Simulation summary

KPHSe$_{3}$ [C2/m, monoclinic] by r2SCAN+rVV10 => hole mass (along a) 0.57 m_e, hole mass (along b) 0.62 m_e, hole mass (normal to the ab plane) 5.2 m_e
Li6BrCl5 [C2/m] by r²SCAN => hole mass (at 2° from [101]) 0.74 m_e, hole mass (at 2° from [10−1]) 3.1 m_e, hole mass (along b) 7.0 m_e
KYSeS [R3m] by r2SCAN+rVV10 => hole mass (in the ab plane) 0.59 m_e, hole mass (along c) 3.7 m_e
Tl$_{2}$B$_{2}$S$_{5}$ [Cmcm, orthorhombic] by r2SCAN+rVV10 => hole mass (along b) 0.75 m_e, hole mass (along a) 1.2 m_e, hole mass (along c) 3.0 m_e
RbLiPbSe$_{2}$ [C2/m, monoclinic] by r2SCAN+rVV10 => hole mass (along b) 1.3 m_e, hole mass (at 5° from a) 1.6 m_e, hole mass (at 5° from the normal to the ab plane) 12 m_e
LiAgNpO5 [C2/c] by r²SCAN => hole mass (along [10−1]) 0.84 m_e, hole mass (along b) 4.7 m_e, hole mass (at 13° from [101]) 8.0 m_e
Na$_{2}$HgGeBr$_{6}$ [R3, rhombohedral] by r2SCAN+rVV10 => hole mass (in the ab plane) 9.4 m_e, hole mass (along c) 6.8 m_e
KCrV$_{2}$O$_{7}$ [P2/c, monoclinic] by r2SCAN+U => hole mass (along c) 6.8 m_e, hole mass (along b) 9.1 m_e
Ba$_{3}$TaAs$_{3}$O [Pnma, orthorhombic] by r2SCAN+rVV10 => hole mass (along c) 0.53 m_e, hole mass (along a) 0.91 m_e, hole mass (along b) 3.1 m_e
NaSr2AlAs3 [C2/m] by r2SCAN+rVV10 => hole mass (along b) 0.26 m_e, hole mass (along a) 0.53 m_e, hole mass (normal to the ab plane) 30 m_e
BiIn$_{2}$TaO$_{8}$ [Cmmm, orthorhombic] by r²SCAN => hole mass (along a) 1.9 m_e, hole mass (along c) 2.1 m_e, hole mass (along b) 2.2 m_e
K$_{3}$Sr$_{2}$WO$_{6}$ [P$\bar{1}$, triclinic] by r2SCAN+U => hole mass (at 9° from [1−11]) 19 m_e, hole mass (at 17° from [011]) 26 m_e